{"formula": "As dangling bond (backed by two Ga and one Al) with S in place of the As near the interface of Al2O3 on As-terminated GaAs(001)", "case": "in GaAs, 1.0 Å from the lower As-terminated GaAs(001)/Al₂O₃ interface (no. 2)", "xc": "HISS", "remark": "one site in one model; a metastable level in HSE06; the carrier is trapped on other atoms nearby; the same calculation in HSE06 missed its lab check", "Fermi level position above the GaAs VBM where the stable charge state changes between +1 and 0 [eV]": 0.33}